DFT results

We ran DFT (PBEsol) on a kink in the {100}-microfaceted close-packed step (A step) on the (111) surface of cubic elemental rhodium (Fm-3m) (Rh atom with coordination number 6 (cutoff 3.20 Å) on the unreconstructed (9 7 13) vicinal surface, kink spacing 6.7 Å, terrace width 8.9 Å) and found that its atomic shift from the bulk-truncated position perpendicular to the vicinal plane (positive toward the vacuum) is -0.15 angstrom, its average bond length change relative to bulk is -2.8 % and its centroid of the occupied d-projected DOS with respect to EF is -2.22 eV.
When an isolated Te⁰–Tl⁰ atom pair (lowest-energy electronic solution found, vs. two non-interacting atoms) is calculated with scalar-relativistic ωB97M-V (remark: not checked against measurements; lacks spin-orbit coupling, which matters here), the interatomic potential at 2 Å is 2.908 eV, the interatomic potential at 2.2 Å is -0.429 eV and the interatomic potential at 2.4 Å is -1.778 eV.
When gaseous W(O)H4 is calculated with PBE0-D3(BJ), the total dipole moment is 1.77 D, the ε_HOMO is -8.43 eV, the theoretical frontier orbital energy gap is 5.17 eV, the E_ZPE is 84.7 kJ/mol, the standard-state entropy at 298 K is 281 J/(mol K) and the harmonic vibrational frequency of the most intense IR band is 1884 1/cm.
We ran LC-ωPBE + transition-state theory with a kT/h prefactor on an O vacancy near the interface of amorphous HfO2 on amorphous SiO2 (model 2) (1.2 Å into the amorphous SiO2 from interface 1, total charge 0, reaction: Si-Si + a free H atom → Si• + H-Si, or a bridge of H) (remark: one path at one site in one model; not checked against measurements) and found that its log10 of the backward rate constant in s⁻¹, including ZPE correction, at 125 °C is 7.0 and its log10 of the backward rate constant in s⁻¹, including ZPE correction, at 400 °C is 9.6.
We ran rev-vdW-DF2 on *CH3C(CH2)CH3 → *CH3C(CH2)CH2 + *H on the N/Ti-terminated TiN(100) facet (remark: not checked against measurements) and found that its energy of reaction with all species adsorbed separately is 0.46 eV.
When the etch step (*Si)3SiH + HF(g) + H2O(g) → (*Si)2SiHF + *SiH + H2O(g) (HF breaking the Si-Si back bond, with H2O as the proton's relay) on Si(111), with one H on each top Si atom (1.15 nm² cell) is calculated with transition-state theory on r2SCAN+rVV10 (remark: this method missed its lab check on barriers), the log10 of the kinetic constant in s⁻¹ for the adsorbed molecule passing over the barrier at 25 °C is -21.1, the log10 of the kinetic constant in s⁻¹ for the adsorbed molecule passing over the barrier at 250 °C is -7.4 and the log10 of the kinetic constant in s⁻¹ for the adsorbed molecule passing over the barrier at 600 °C is -0.2.
We ran rev-vdW-DF2 on epsilon-dititanium nitride and found that its ω_max (no LO–TO splitting) is 641 1/cm, its zero-point energy is 0.067 eV per atom and its lattice vibrational entropy at T = 298 K per mol of formula units is 52.5 J/(mol K).
We ran DFT (r2SCAN) on antimony-doped 4H-SiC (P6_3mc) with [Sb_Si] = 3.8×10²⁰ cm⁻³ (0.781% of that sublattice) (periodic array of neutral dopants, site beside 4 C (hexagonal), at the undoped r2SCAN lattice, site symmetry 3m) (remark: not checked against measurements; another form is close in energy, and other methods may prefer it) and found that its mean radius R1 of the first coordination shell of Sb is 2.064 angstrom, its shortest Sb nearest-neighbor distance is 2.062 angstrom, its longest Sb nearest-neighbor bond length is 2.070 angstrom, its deviation of the antimony position from the ideal site is 0.00 angstrom, its average bond length of the replaced host atom before doping is 1.888 angstrom and its mean linear eigenstrain of the cell is 0.119 %.
We ran r2SCAN+rVV10 on rutile TiO2 ((101) film clamped to the lattice of MoO2, space group P1, the ideal rutile cell's axes) (remark: not checked against measurements; undoped rutile TiO2 comes out much too soft) and found that its mean polar off-centring of titanium along the a axis is 0.001 angstrom, its site-averaged Ti polar displacement δb is 0.001 angstrom, its c component of the average Ti polar displacement is 0.002 angstrom and its P_ion (formal charges) is 0.5 μC/cm2.
When the reaction CHOH* → COH* + H* on Al-terminated θ-CuAl2(001) is calculated with optB88-vdW//rev-vdW-DF2 (remark: the same calculation in rev-vdW-DF2 missed its lab check), the ETS − EIS, with the adsorbed reactant as initial state is 1.75 eV.
When monoclinic (P21/c) Hf0.5Zr0.5O2 with Gd on 6.25% of the cation sites and compensating vacancies on 1.56% of the O sites (clamped to the polar phase's (001) plane at -1% biaxial strain, in its own lowest orientation, one quasi-random Hf15Zr15Gd2O63 cell) is calculated with HSE06 on r2SCAN+rVV10 geometries (remark: not checked against measurements; 4f levels left out), the energy of the highest filled state with respect to the polar Pca2_1 film's, with the anions as the alignment reference is -0.07 eV and the anion-aligned conduction band edge, with the polar Pca21 film's conduction band edge as zero is 0.39 eV.
We ran transition-state theory on HSE06-D3(BJ)//r2SCAN+rVV10 on the etch step (*GeH)(*Si)2SiH + H2O(g) → (*Si)2SiH(OH) + *GeH2 (H2O breaking the Si-Ge dimer bond) on (2×1)-reconstructed Si0.5Ge0.5(100) surface with each dimer atom terminated by one hydrogen atom (Si site with initial bond lengths Si–H 1.49 Å, Si–Si 2.35 and 2.36 Å, Si–Ge 2.46 Å, cleavage of the 2.46 Å bond, 1.22 nm² surface cell) (remark: r2SCAN+rVV10 missed its lab check on barriers; one random arrangement of the alloy) and found that its log10 of the rate of passage through the TS in s⁻¹ per free site from the gas-phase reactant at 1 Torr and 25 °C is -14.7, its log10 of the rate of passage through the TS in s⁻¹ per free site from the gas-phase reactant at 1 Torr and 250 °C is -7.2, its log10 of the rate of passage through the TS in s⁻¹ per free site from the gas-phase reactant at 1 Torr and 600 °C is -3.1 and its log base 10 of the per-second reaction rate constant of the adsorbed species at 25 °C is -8.4.
We ran PBE0-D3(BJ)/SMD//B3LYP-D4 on the aqueous cleavage of the Si-O bond of Si(CH=CH2)(OH)2-OSiH3 (a cluster model of a low-k film or a silane's monolayer) by water (helped by H3PO4) (1 M etchant, 3 more waters treated explicitly, associative channel) (remark: this method missed its lab check) and found that its Gibbs free energy barrier at 25 °C (largest rise from the reactants or any preceding minimum) is 81.3 kJ/mol and its per-bond log10 TST rate (rate in s⁻¹) for 1 M etchant at T = 25 °C is -1.5.
We ran DFT (r2SCAN) on an O atom (bonded to 1 In, 1 Ga and 2 Zn; 2.94 Å from the defect) at interstitial H (charge -1; as a hydroxyl; nearest metals Zn at 2.6 Å, Zn at 2.7 Å, In at 2.7 Å, Ga at 3.1 Å and Ga at 3.3 Å) in amorphous InGaZnO4 (remark: not checked against measurements; a learned potential made the glass; metals trap two of the electrons, and in HSE06 such forms are almost never as stable as charge +1; includes a lasting rearrangement of the glass; without the cell's charged background, about 0.2 eV higher per unit of positive charge; with the core hole its sign may differ) and found that its initial-state O 1s binding energy relative to the average for oxygen in the defect-free film is 0.05 eV and its O 1s binding energy shift in the initial-state approximation, relative to the same atom without the defect is 0.27 eV.
When the aqueous cleavage of the Si-Si bond of SiF3-SiH3 (a cluster model of silicon) by F⁻ (3 further explicit waters, etchant at 1 mol/L, associative path) is calculated with DLPNO-CCSD(T)/CBS//B3LYP-D4 plus ωB97M-V/SMD solvation (remark: this method missed its lab check; the change with temperature is unreliable), the per-bond log10 TST rate (rate in s⁻¹) for 1 M etchant at T = 80 °C is 0.6.
When monoclinic Ca5Au4 (P21/c) (relaxed using the r2SCAN functional, c the shortest axis and b the longest) is calculated with DFT (PBEsol), the Fermi velocity averaged over the Fermi surface is 4.16 ×10⁵ m/s.
When the product complex of the gas-phase ligand exchange Ga(C2H5)3 + BH3 → GaH(C2H5)2 + BH2CH2CH3 (singlet) is calculated with r2SCAN-D4//ωB97X-D3(BJ) (remark: not checked against measurements), the enthalpy at 298 K with respect to the infinitely separated reactants is -164.9 kJ/mol.
We ran DD-r2SCAN on a vacancy of Ga in wurtzite GaN (P63mc) (net spin 0 μB at charge +1 and 1 μB at charge 0, in a metastable form at charge 0) (remark: the spin is unsure; may be a broken-symmetry spin state) and found that its charge-state transition level (0/+1) referenced to the VBM is 1.09 eV and its charge-state transition level (0/+1) under the CBM is 2.60 eV.
When the gas-phase reaction Co(iPr-amd)2 → Co(iPr-amd)(CH3) + CH3CH(CH3)NC(CH3)NCHCH3 (iPr-amd: N,N'-diisopropylacetamidinate) is calculated with ωB97M(2)//PBE0-D3(BJ) (remark: the same calculation in ωB97M-V missed its lab check on main-group barriers; the saddle lies below the separated products), the single-step activation enthalpy at 298 K is 212.6 kJ/mol.
When formation of the I⁺ fragment ion from gaseous SnHI3⁺ by neutral loss of SnHI2 is calculated with ωB97M-V//ωB97X-D3(BJ) (remark: not checked against measurements), the dissociation energy (T = 0 K) is 3.56 eV.
When a rutile (001) TiO2/GeO2 SL (2/2 cation-plane sequence, zero-stress P-421m structure, ideal rutile axis convention, a ≤ b) is calculated with DFT-LDA (remark: the same calculation in PBEsol on the r2SCAN+rVV10 structure missed its lab check), the ε∞ along a is 5.90, the optical dielectric constant along the b axis is 5.90 and the electronic (ion-clamped) permittivity along c is 6.61.
We ran transition-state theory on rev-vdW-DF2//r2SCAN+rVV10 on the reaction O-H* + HfCp(OMe)3 → O-Hf(OMe)3* + CpH (HfCp(OMe)3 = (cyclopentadienyl)trimethoxohafnium) on a-SiO2 with an OH site density of 4.1 sites/nm² (in-plane cell area 1.45 nm², pressure of the gas 10 Pa) (remark: this method missed its lab check on sticking probabilities; one patch of a glass that a learned potential made; the adsorbed and transition states count from slightly different forms of the surface; the reference surface relaxed to a lower form; the slab has a lower form; with estimated vibrations) and found that its log10[k(250 °C)/s⁻¹] for the adsorbed precursor state reacting is 1.3.
We ran r2SCAN+rVV10 on the removal of one surface atom as CuI(g) on initially clean Cu(111) after adsorption of 6.1 I atoms per nm² (0.66 nm² surface cell) (remark: not checked against measurements; an upper bound) and found that its minimum removal energy over the sites sampled, any ligands coming from the surface is 4.79 eV.
When a boron dopant on a tellurium site in rhombohedral dibismuth tritelluride (R-3m) (6c site, 3 Bi and 2 Te neighbors at an average distance of 3.36 Å) is calculated with hybrid DFT (HSE06) (remark: a further charge may be stable; this method missed its lab check), the upper limit of the stable charge-state range is 3 e and the lowest stable defect charge state is -1 e.